DFT results

Task: estimate the r²SCAN result for orthorhombic B5 C3 Nd2 in Amm2.
Answer: phonon-limited resistivity at 300 K along the best direction in r2SCAN 17.73 μΩ cm, ratio of the highest to the lowest resistivity by direction in r2SCAN 1.13, phonon-limited resistivity at 77 K by Ziman's formula in r2SCAN 1.83 μΩ cm, rise of the phonon-limited resistivity with temperature at 300 K 0.476 % per K, Drude lifetime of the electrons at 300 K in r2SCAN 18.2 fs and plasma energy in r2SCAN 3.80 eV

Task: estimate the r²SCAN result for Ni2TaAl in Fm-3m.
Answer: phonon-limited resistivity at 300 K along the best direction in r2SCAN 62.29 μΩ cm, ratio of the highest to the lowest resistivity by direction in r2SCAN 1.00, phonon-limited resistivity at 77 K by Ziman's formula in r2SCAN 13.26 μΩ cm, rise of the phonon-limited resistivity with temperature at 300 K in r2SCAN 0.344 % per K, Drude lifetime of the electrons at 300 K in r2SCAN 4.5 fs and plasma energy in r2SCAN 4.19 eV

Task: estimate the r²SCAN result for rhombohedral Ge1 Pd2 Sr1 in R-3m.
Answer: phonon-limited resistivity at 300 K along the best direction in r2SCAN 10.14 μΩ cm, ratio of the highest to the lowest resistivity by direction in r2SCAN 10.27, phonon-limited resistivity at 77 K by Ziman's formula in r2SCAN 3.01 μΩ cm, rise of the phonon-limited resistivity with temperature at 300 K in r2SCAN 0.345 % per K, Drude lifetime of the electrons at 300 K in r2SCAN 8.4 fs and plasma energy in r2SCAN 6.33 eV

Task: estimate the r²SCAN result for Sc3ZrC3O in Pm-3m.
Answer: phonon-limited resistivity at 300 K along the best direction in r2SCAN 19.62 μΩ cm, ratio of the highest to the lowest resistivity by direction in r2SCAN 1.00, phonon-limited resistivity at 77 K by Ziman's formula in r2SCAN 0.63 μΩ cm, rise of the phonon-limited resistivity with temperature at 300 K in r2SCAN 0.516 % per K, Drude lifetime of the electrons at 300 K in r2SCAN 12.1 fs and plasma energy in r2SCAN 4.53 eV